Simulation summary

According to r2SCAN meta-GGA, Ti2CN (space group #74) has a magnetic moment of 0.00 Bohr magnetons per atom.
According to rev-vdW-DF2, Bi4SeS2 (space group #166) has a magnetic moment of 0.00 Bohr magnetons per atom.
According to HSE06 hybrid DFT, Zn4Se3S (space group R3m) has a magnetic moment of 0.00 Bohr magnetons per atom.
According to r2SCAN meta-GGA, strontium manganese oxide (Sr2Mn3O8) (space group #12) has a magnetic moment of 0.00 Bohr magnetons per atom.
According to HSE06 hybrid DFT, BaSrLaBiO6 (space group #2) has a magnetic moment of 0.00 Bohr magnetons per atom.
According to r2SCAN meta-GGA, strontium iridium germanide (Sr2Ir2Ge) (space group #71) has a magnetic moment of 0.00 Bohr magnetons per atom.
At the r2SCAN meta-GGA level, ordered Hf0.5Zr2.5N2 (space group #12) shows a magnetic moment of 0.00 Bohr magnetons per atom.
According to r2SCAN meta-GGA, the Hf-Tc-Al compound Hf2TcAl (space group #123) has a magnetic moment of 0.00 Bohr magnetons per atom.
At the r2SCAN meta-GGA level, scandium tin telluride (Sc2SnTe4) (space group #62) shows a magnetic moment of 0.00 Bohr magnetons per atom.
At the r2SCAN meta-GGA level, the Fe-Co-Ga compound Fe8Co2Ga (space group #12) shows a magnetic moment of 2.21 Bohr magnetons per atom.
At the r2SCAN+rVV10 level, KPt2Se3 (space group R-3m) shows a magnetic moment of 0.00 Bohr magnetons per atom.
At the r2SCAN meta-GGA level, SrNiSn (space group P21/c) shows a magnetic moment of 0.00 Bohr magnetons per atom.
At the r2SCAN meta-GGA level, the Zr-Ni-Ga compound ZrNi3Ga2 (space group #194) (remark: the magnetic order is undecided) shows a magnetic moment of 0.00 Bohr magnetons per atom.
At the r2SCAN+rVV10 level, Sc3CrC4 (space group Immm) shows a magnetic moment of 0.00 Bohr magnetons per atom.
According to HSE06 hybrid DFT, zirconium palladium carbide (Zr3PdC) (space group #63) has a magnetic moment of 0.00 Bohr magnetons per atom.
At the r2SCAN+rVV10 level, α-La2S3 shows a magnetic moment of 0.00 Bohr magnetons per atom.